First-principles data

compound, space group, method, remark, ΔH_f [eV atom⁻¹], lab value
Sn3NiN, Cmcm, optB88-vdW, doubtful: it includes the strain energy of another functional's geometry, 0.2, -
intermetallic TiCuAl, #74, SOGGA, -, -0.3, -
Li3VS3Se, R3m, DFT-PBEsol, -, -1.1, -
gold aluminum selenide (AuAlSe₂), #15, DFT-r2SCAN, -, -0.6, -
AgLa3Y2, P4/mmm, mBEEF, -, -0.1, -
SiC2O4, C2/c, rVV10, -, -1.2, -
A15 PdTi₃, -, DFT (LDA), -, -0.4, -
copper tin sulfide (Cu₂SnS₃), #36, DFT-r2SCAN, -, -0.4, "Cu2SnS3 (phase not stated): formation enthalpy -242.6 kJ/mol (298 K, EMF)"